compound	system	functional	remark	result
H-containing amorphous SiBCN (8 at.% H, simulated as Si28B24N54C8H10)	reaction Si-N + HBr → Si-Br + H-N of one molecule with one Si-N bond, at one 1.67 Å bond picked as typical, with the attacked Si bonded to 3 N and 1 C, and the leaving N to 3 Si at angles of 124° and 140° to the bond, with the molecule beside it, before it reacts	r2SCAN+rVV10	the glass is a bond-switching model; other bonds change too	Bader charge of the attacked Si 2.94 e; Bader charge of the leaving N -2.31 e; Bader charge of the molecule's Br -0.16 e; Bader charge of the transferred H 0.04 e
amorphous MgSiO3	reaction Si-O + H2 → Si-H + H-O of one molecule with one Si-O bond, at one 1.65 Å bond picked for a low transition state, with the attacked Si bonded to 4 O, and the leaving O to 1 Si and 2 Mg at angles of 93° and 113° to the bond, with the molecule beside it, before it reacts	r2SCAN+rVV10	a learned potential made the glass	Bader charge of the attacked Si 3.22 e; Bader charge of the leaving O -1.64 e; Bader charge of the molecule's attacking H -0.05 e; Bader charge of the transferred H 0.02 e
amorphous SiO2 (densified)	reaction Si-O + NH3 → Si-NH2 + H-O of one molecule with one Si-O bond, product of attack on a representative 1.62 Å Si–O bond, attacked Si initially coordinated by 4 O, leaving O by 2 Si at 137° to that bond	r2SCAN+rVV10	the glass is a bond-switching model; other bonds change too; the attacked bond doesn't fully break	Bader charge of the attacked Si 3.25 e; Bader charge of the leaving O -1.47 e; Bader charge of the molecule's N -1.65 e; Bader charge of the transferred H 0.65 e
hydrogenated amorphous silicon carbonitride (SiCN:H) with 21% H (modelled as Si46N32C26H28)	reaction Si-H + HCl → Si-Cl + H2 of one molecule with one Si-H bond, at one 1.49 Å bond picked for a low transition state and for a low product, with the attacked Si bonded to 1 H, 2 N and 1 C, and the leaving H to 1 Si, with the molecule beside it, before it reacts	r2SCAN+rVV10	the glass is a bond-switching model	Bader charge of the attacked Si 2.87 e; Bader charge of the leaving H -0.66 e; Bader charge of the molecule's Cl -0.41 e; Bader charge of the transferred H 0.34 e
hydrogenated amorphous silicon-carbon alloy (a-SiC:H) with 42 at.% H (model composition Si40C44H60)	reaction Si-C + HBr → Si-Br + H-C of one molecule with one Si-C bond, at one 1.88 Å bond picked as typical, with the attacked Si bonded to 3 C and 1 Si, and the leaving C to 2 H and 2 Si at angles of 101°, 113° and 116° to the bond, in the product	r2SCAN+rVV10	the glass is a bond-switching model	Bader charge of the attacked Si 1.79 e; Bader charge of the leaving C -0.72 e; Bader charge of the molecule's Br -0.66 e; Bader charge of the transferred H 0.04 e
SiO2 glass with six Si atoms per OH group (represented by Si36O75H6)	reaction Si-O + HBr → Si-Br + H-O of one molecule with one Si-O bond, one 1.63 Å bond in a 136° Si–O–Si bridge, selected for low TS energy, attacked Si center bearing 4 O, leaving O shared by 2 Si, evaluated prior to the molecule's arrival	r2SCAN+rVV10	the glass is a bond-switching model	Bader charge of the attacked Si 3.26 e; Bader charge of the leaving O -1.62 e
hydrogenated silicon-rich silicon nitride (SRN, a-SiN:H, H atomic fraction 13%) represented by Si52N56H16	reaction Si-Si + H2 → Si-H + H-Si of one molecule with one Si-Si bond, at one 2.6 Å bond picked for a low transition state, with the attacked Si bonded to 2 N and 2 Si, and the leaving Si to 1 N and 3 Si at angles of 109°, 112° and 126° to the bond, before the molecule comes	r2SCAN+rVV10	the glass is a bond-switching model	Bader charge of the attacked Si 1.58 e; Bader charge of the leaving Si 0.91 e
Si30C10O55H30 model of organosilicate glass (SiCOH) with a methyl-to-silicon ratio of 1:3	reaction Si-CH3 + HBr → Si-Br + CH4 of one molecule with one Si-CH3 bond, at one 1.84 Å bond picked for a low product, with the attacked Si bonded to 3 O and 1 C, and the leaving C to 3 H and 1 Si at angles of 111°, 111° and 111° to the bond, in the product	r2SCAN+rVV10	the glass is a bond-switching model	Bader charge of the attacked Si 3.15 e; Bader charge of the molecule's Br -0.71 e